Computed values

According to HSE06, ZrIn2ZnN4 in I-4 (at the lattice parameters of ZnSc2ZrN4) has a calculated bandgap of 2.5 eV.
According to CAM-B3LYP, Cd3MgSe4 in Pmm2 has a calculated bandgap of 4.5 eV.
According to HSE06, BaCN2 in C2/m has a calculated bandgap of 4.0 eV.
At the LDA level, NiPdAg3 in P2/m (under 16 GPa pressure) shows a calculated bandgap of 0.0 eV.
At the r²SCAN+D3(BJ) level, Mg2CdZn2O5 in I-4m2 shows a calculated bandgap of 1.6 eV.
According to r²SCAN+rVV10, SrSiO3 in Pm-3m (-1.5% strain applied along the [110] axis) has a calculated bandgap of 3.9 eV.
At the r²SCANh level, CdRbAs in P4/nmm (at the lattice parameters of KCdAs) shows a calculated bandgap of 1.2 eV.
According to DD-RSH-CAM, Li2KPS4 in I-42m has a calculated bandgap of 4.6 eV.